DFT results

crystal & symmetry & case & functional & remark & result \\
\hline
Si & Fd-3m & cleavage through a sheet of Bi on Si sites in the (100) plane, 1.69 Bi per nm² or 1 per 4 primitive cells of the plane, neutral cell, cut between atomic planes 1.36 Å apart & r²SCAN & - & rigid separation energy (at a rigid opening of 0.25 Å) 0.252 J/m²; rigid separation energy (at a rigid opening of 0.45 Å) 0.734 J/m²; rigid separation energy (at a rigid opening of 0.54 Å) 0.995 J/m²; rigid separation energy (at a rigid opening of 0.65 Å) 1.312 J/m²; rigid separation energy (at a rigid opening of 0.9 Å) 1.963 J/m²; rigid separation energy (at a rigid opening of 1.4 Å) 2.885 J/m² \\
elemental ruthenium (Ru) & #194 & cleavage along the (10-10) plane, cut between atomic planes 1.56 Å apart & r²SCAN & r2SCAN probably overstates the clean faces' magnetism & rigid separation energy (at a rigid opening of 0.15 Å) 0.198 J/m²; rigid separation energy (at a rigid opening of 0.3 Å) 0.668 J/m²; rigid separation energy (at a rigid opening of 0.45 Å) 1.278 J/m²; rigid separation energy (at a rigid opening of 0.56 Å) 1.758 J/m²; rigid separation energy (at a rigid opening of 0.6 Å) 1.935 J/m²; rigid separation energy (at a rigid opening of 0.8 Å) 2.788 J/m² \\
copper (Cu) & #225 & cleavage fracture on a (111) plane decorated with Nb_Cu substitutional defects, 4.52 Nb per nm² or 1 per 4 primitive cells of the plane, neutral cell, cut between atomic planes 2.06 Å apart & r²SCAN & - & rigid separation energy (at a rigid opening of 2.2 Å) 2.855 J/m²; rigid separation energy (rigidly separated, far apart) 3.121 J/m² \\